According to HSE06, WCuAl (0001) [P3$_{1}$12] (film 4.2 angstroms in thickness) has a theoretical band gap of 0.00 eV.